N(i) in monoclinic HfO2 (charge 0, spin 1/2, about C1 symmetry, nucleus: O with 4 Hf at 2.16 to 2.25 Å, 2.76 Å from the atom with the most spin) was studied in r2SCAN on HSE06 geometries, where its ¹⁷O quadrupolar coupling constant C_Q equals -0.78 MHz and its N↑ − N↓ in the atom's Voronoi cell equals 0.030 electrons.
Within r2SCAN on HSE06 geometries, Au(Si) in low quartz (SiO2) (charge +1, spin 1, about C1 symmetry, nucleus: O with 1 Si at 1.65 Å and 1 Au at 1.87 Å, 1.87 Å from the atom with the most spin, the higher in isotropic coupling's size of 2 such) is found to have a ¹⁷O quadrupolar coupling constant C_Q of 7.59 MHz and a N↑ − N↓ in the atom's Voronoi cell of 0.320 electrons.
A V(O)-V(O) pair in α-Al2O3 in R-3c (charge -1, spin 1/2, about Ci symmetry, nucleus: O with 4 Al at 1.84 to 1.99 Å, 3.97 Å from the atom with the most spin, mean of 2 alike) was studied in r2SCAN on HSE06 geometries, where its ¹⁷O quadrupolar coupling constant C_Q equals 2.42 MHz and its N↑ − N↓ in the atom's Voronoi cell equals 0.024 electrons.
Cu on Hf's site in HfZrO4 in Pc (polar orthorhombic phase, Hf and Zr in alternate (001) planes, charge -2, spin 1/2, about C1 symmetry, nucleus: O with 2 Zr at 1.95 to 2.05 Å and 1 Cu at 2.21 Å, 2.21 Å from the atom with the most spin) was studied in HSE06 (remark: the sign means little, as η is near 1), where its ¹⁷O quadrupolar coupling constant C_Q equals 1.11 MHz and its EFG asymmetry parameter η equals 0.93.